At the r2SCAN+rVV10 level, Ir_6 on O-terminated TiN(111), O filling every site of the next N layer (putative global minimum, unreacted with the surface) (remark: this method missed its lab check; an idealized termination) shows an energy per atom relative to the bulk metal of 2.94 eV and a binding energy per atom against free atoms (positive if bound) of 4.64 eV. At the r2SCAN level, an O atom (neighbours Zn at 1.95 Å (which has 5 O), In at 2.09 Å (4 O), In at 2.21 Å (6 O); 2.86 Å from the defect) at an O vacancy (charge +1; the missing O was bonded to 3 In and 1 Zn; nearest metals In at 2.2 Å, In at 2.2 Å, Zn at 2.7 Å, In at 2.8 Å and Zn at 3.7 Å) in amorphous oxide with a metal composition of In:Ga:Zn = 10:1:1 (remark: not checked against measurements; a learned potential made the glass; this form is never the stable one in HSE06) shows an isotropic ¹⁷O hyperfine coupling of -70.0 MHz, a principal ¹⁷O hyperfine value (smallest in size) of -50.0 MHz, a principal ¹⁷O hyperfine value (middle in size) of -52.0 MHz and a principal ¹⁷O hyperfine value (largest in size) of -108 MHz. According to r2SCAN, an O vacancy holding one H (charge 0; as H on metal; the missing O was bonded to 1 In, 1 Ga and 2 Zn; nearest metals In at 2.0 Å, In at 2.0 Å, Zn at 2.1 Å, Ga at 2.6 Å and Zn at 3.3 Å) in amorphous In-Ga-Zn oxide (In:Ga:Zn = 1:1:2) (remark: not checked against measurements; a learned potential made the glass; it may ionize in a larger cell; this form is never the stable one in HSE06) has a standard deviation of the whole ESR pattern from In, Ga and H hyperfine splittings of 247.5 mT, a standard deviation of the whole ESR pattern from In, Ga and H hyperfine splittings (without the nucleus that adds most) of 142.5 mT and a participation ratio of the spin (as a share of a cell of about 160 atoms) of 0.094. At the transition-state theory on HSE06-D3(BJ)//r2SCAN+rVV10 level, the reaction O-H* + SiH2Cl2 → O-SiH2Cl* + HCl (first ligand exchange) on Si(100)-2×1 surface with one OH and one H per dimer and all OH groups aligned on one side of the row (in-plane supercell area of 1.18 nm²) (remark: r2SCAN+rVV10 missed its lab check on barriers) shows a log10 of the rate of crossing the barrier in s⁻¹ (from the gas at 1 Torr, per free site, 100 °C) of 0.3, a log10 of the rate of crossing the barrier in s⁻¹ (from the gas at 1 Torr, per free site, 200 °C) of 0.2, a log10 of the rate of crossing the barrier in s⁻¹ (from the gas at 1 Torr, per free site, 300 °C) of 0.3, a log10 of the rate of crossing the barrier in s⁻¹ (from the gas at 1 Torr, per free site, 400 °C) of 0.3, a log10 of the rate constant of crossing the barrier in s⁻¹ (from the adsorbed state, 100 °C) of 5.4 and a log10 of the rate constant of crossing the barrier in s⁻¹ (from the adsorbed state, 200 °C) of 6.7. According to r2SCAN + Landauer transport, N at the Σ11 (113)[1-10] symmetric tilt grain boundary in fcc Cu (interstitial, 1.18 solute atoms per nm²) (remark: this method missed its lab check on pure metals' clean boundaries; may not be converged) has a specific resistance added to the clean boundary's of 0.155 fΩ m², a specific resistance of 0.221 fΩ m², a mean electron reflection probability of 20.0 % and a Landauer conductance per area of 0.9073 ×10¹⁵ S/m². According to PBEsol on HSE06 geometries, As on Si's site next to C on Si's site in α-quartz SiO2 (space group P3221) (charge 0, spin 1/2, about C1 symmetry, nucleus: O with 1 C at 1.39 Å and 1 Si at 1.66 Å, 3.94 Å from the atom with the most spin) (remark: this charge is never the stable one) has an isotropic ¹⁷O hyperfine coupling a of -3.33 MHz, an axial ¹⁷O hyperfine coupling b (A∥ = a + 2b) of -7.65 MHz, a quadrupole coupling eQVzz/h of ¹⁷O of -9.32 MHz and a net spin on the atom (in its Voronoi cell) of 0.043 electrons. At the r2SCAN-D4//PBE0-D3(BJ) level, the gas-phase reaction SnMe(NMe2)3 + H2O → Sn(NMe2)3(OH) + CH4 (remark: not checked against measurements; the barrier from the reactants' complex may be much higher) shows an activation enthalpy at 298 K (one step, from separated reactants) of 105.6 kJ/mol. At the r2SCAN ΔSCF on r2SCAN+rVV10 geometries level, a surface O atom (bonded to 5 Al; 2.2 Å below the adsorbate-free surface's top heavy atom) beside reacted ZnEt2 (split into C2H5Zn (on O) and C2H5 (on Al)) on bare α-Al2O3(0001) (coverage 0.73 per nm²) (remark: its lab check passed, but had no case like this; other products may be lower) shows a core-level O 1s binding energy (from the vacuum level of the adsorbate-free surface, calibrated to one measured line) of 535.71 eV, a core-level O 1s binding-energy shift (relative to the substrate's own line) of 0.37 eV, an initial-state part of the O 1s shift (relative to the substrate's own line) of 0.46 eV and a final-state (screening) part of the O 1s shift (relative to the substrate's own line) of -0.09 eV. According to RPBE ΔSCF on r2SCAN+rVV10 geometries, a Si atom (bonded to 3 C and Cl) of intact adsorbed SiMe3Cl on (2×2)-O_hcp/Ru(0001) at θ_O = 0.25 (adsorbed at a surface density of 0.99 × 10¹⁴ per cm²) (remark: its lab check passed, but had no case like this; at best metastable, as a reacted form is lower) has a core-level Si 2p3/2 binding energy (from the Fermi level, calibrated to one measured line) of 101.16 eV. According to HSE06 on r2SCAN geometries, an O atom (bonded to 2 Ga and 2 Zn; 2.44 Å from the defect) at interstitial H (charge +1; as a hydroxyl; nearest metals Zn at 2.3 Å, Zn at 2.3 Å, Zn at 2.5 Å, In at 2.6 Å and Ga at 2.9 Å) in a-InGaZnO4 (remark: such values missed their lab check; a learned potential made the glass) has a quadrupole coupling C_Q of ¹⁷O of 4.39 MHz. At the HSE06 + Boltzmann transport with a constant relaxation time level, Ga1 Lu6 Ni2 (space group Immm) (crystal structure from r²SCAN, cell edges a, b, c in order of increasing length) (remark: the same calculation in r2SCAN missed its lab check on Hall coefficients for a constant mean free path; a component's sign depends on the scattering that is assumed) shows an ordinary weak-field Hall coefficient at 295 K (negative if electron-like) (field along a) of -1.42 ×10⁻¹⁰ m³/C, an ordinary weak-field Hall coefficient at 295 K (negative if electron-like) (field along b) of 15.0 ×10⁻¹⁰ m³/C, an ordinary weak-field Hall coefficient at 295 K (negative if electron-like) (field along c) of 7.17 ×10⁻¹⁰ m³/C and an ordinary weak-field Hall coefficient at 295 K (negative if electron-like) (averaged over directions) of 6.92 ×10⁻¹⁰ m³/C. At the r2SCAN level, H_i defect in amorphous In-Ga-Zn oxide, cation ratio In:Ga:Zn = 3:1:2 (q = +1, hydroxyl site: O coordinated by In (2.13 Å), In (2.16 Å), next O 2.07 Å away from H) (remark: a learned potential made the glass; this method's wavenumbers just missed their lab check) shows a harmonic O-H stretch wavenumber of 3591 cm-1, a O-H bond length of 0.973 Å and a Bader charge of H of 0.60 e. At the r2SCAN level, Si:HfO2 in the antipolar Pbca phase, 18.8 cation% Si (fully relaxed, single Hf26Si6O64 SQS) (remark: not checked against measurements) shows a computed band gap (counting any defect levels) of 4.4 eV. According to RPBE//r2SCAN+rVV10, the reaction H(g) → H(surface) on H-covered Mo(110) at a coverage of 3.6 H atoms/nm², starting from the clean surface (surface area of 0.84 nm² per cell) (remark: r2SCAN+rVV10 missed its lab check) has a mean reaction energy (from zero up to this coverage) of -2.88 eV. According to ωB97M(2) with measured sublimation enthalpies and rev-vdW-DF2's formation energy of the solid, the reaction 11/2 [Al(N(CH3)2)3]2(g) + RuF5(g) → RuAl6(s) + 5 Al(N(CH3)2)2F(g) + 23/2 HN(CH3)2(g) + 23/2 CH3NCH2(g) (remark: the same calculation in ωB97M-V missed its lab check) has a reaction enthalpy at 298 K of 16.61 eV. At the ωB97M-V//ωB97X-D3(BJ) level, the reaction GaCl2Br(g) + e⁻ → GaClBr⁻(g) + Cl(g) (remark: not checked against measurements) shows a thermochemical threshold energy at 0 K of 0.93 eV.